DFT results

Calculations on the gas-phase dissociative electron attachment e⁻ + SiH3(OSiMe3) → SiH3⁻ + OSiMe3 with ωB97M-V//ωB97X-D3(BJ) (remark: not checked against measurements) yield a thermochemical threshold at 0 K of 4.06 eV. Calculations on the gas-phase dissociative electron attachment e⁻ + MoF5(SMe) → MoF4(SMe)⁻ + F with PBE0-D3(BJ)//ωB97X-D3(BJ) (remark: not checked against measurements) yield a thermochemical threshold at 0 K of 0.33 eV. With PBE0-D3(BJ)//ωB97X-D3(BJ), we obtain for the gas-phase dissociative ionization e⁻ + RuCl2 → RuCl + Cl⁺ + 2 e⁻ (remark: not checked against measurements) a thermochemical threshold at 0 K of 16.97 eV. Calculations on the gas-phase ion-pair formation e⁻ + Ta(NtBu)(NH2) → Ta(NtBu)⁺ + NH2⁻ + e⁻ with PBE0-D3(BJ)//ωB97X-D3(BJ) (remark: not checked against measurements; a ground state's spin is unsure) yield a thermochemical threshold at 0 K of 10.30 eV. With ωB97M-V//ωB97X-D3(BJ), we obtain for the gas-phase dissociative ionization e⁻ + W(CO)5(OH2) → W(CO)4(OH2) + CO⁺ + 2 e⁻ (remark: not checked against measurements) a thermochemical threshold at 0 K of 15.78 eV. Calculations on the gas-phase dissociative electron attachment e⁻ + InMe(OtBu) → In(OtBu)⁻ + CH3 with ωB97M-V//ωB97X-D3(BJ) (remark: not checked against measurements) yield a thermochemical threshold at 0 K of 0.55 eV. Calculations on gas-phase negative ion formation via e⁻ + YHCl₂ → YHCl + Cl⁻ with ωB97M-V//ωB97X-D3(BJ) (remark: not checked against measurements) yield a thermochemical threshold at 0 K of 1.83 eV. With r2SCAN-D4//ωB97X-D3(BJ), we obtain for the gas-phase dissociative ionization e⁻ + SnFI3 → SnI3⁺ + F + 2 e⁻ (remark: not checked against measurements) a thermochemical threshold at 0 K of 12.16 eV. With r2SCAN-D4//ωB97X-D3(BJ), we obtain for the gas-phase dissociative electron attachment e⁻ + GeCl2(SMe2) → GeCl(SMe2)⁻ (as loosely held pieces) + Cl (remark: not checked against measurements) a thermochemical threshold at 0 K of 3.28 eV. With B2GP-PLYP-D3(BJ)//ωB97X-D3(BJ), we obtain for the gas-phase EI fragmentation MoH₂F₂ + e⁻ → [MoH₂F]⁺ (rearrangement ion) + F + 2e⁻ (remark: not checked against measurements; a ground state's spin is unsure) a thermochemical threshold at 0 K of 13.46 eV. Calculations on the gas-phase dissociative ionization e⁻ + Ru(CO)4(NCMe) → Ru(CO)3(NCMe) + CO⁺ + 2 e⁻ (NCMe: acetonitrile) with ωB97M-V//ωB97X-D3(BJ) (remark: not checked against measurements) yield a thermochemical threshold at 0 K of 15.31 eV. Calculations on the gas-phase dissociative ionization e⁻ + MoO2Cl(OEt) → MoOCl(OEt)⁺ + O + 2 e⁻ with r2SCAN-D4//ωB97X-D3(BJ) (remark: not checked against measurements) yield a thermochemical threshold at 0 K of 14.46 eV. Calculations on gas-phase negative ion formation via e⁻ + RuH₂(PF₃)₃ → RuH(PF₃)₃ + H⁻ with B2GP-PLYP-D3(BJ)//ωB97X-D3(BJ) (remark: not checked against measurements) yield a thermochemical threshold at 0 K of 2.55 eV. Calculations on dissociative electron capture by gaseous CH₂FCHF₂ to form atomic fluorine and CHF₂CH₂⁻ (a loose cluster of fragments) (parent molecule: 1,1,2-trifluoroethane) with r2SCAN-D4//ωB97X-D3(BJ) (remark: not checked against measurements) yield a thermochemical threshold at 0 K of 2.90 eV. With PBE0-D3(BJ)//ωB97X-D3(BJ), we obtain for the gas-phase dissociative ionization e⁻ + ZnEt(vinyl) → ZnEt + C2H3⁺ + 2 e⁻ (remark: not checked against measurements) a thermochemical threshold at 0 K of 11.96 eV. With B2GP-PLYP-D3(BJ)//ωB97X-D3(BJ), we obtain for the gas-phase dissociative ionization e⁻ + AsH2(tBu) → AsH(tBu)⁺ (rearranged) + H + 2 e⁻ (remark: not checked against measurements) a thermochemical threshold at 0 K of 10.72 eV.